Simulation summary

NbZr₂S₃Te₃ in Cm, #8
functional: rVV10
bulk modulus K: 34 GPa

BeCd₂Zn₅Se₈ in R3m, #160
functional: DFT (PBEsol)
ΔEf: -0.62 eV/atom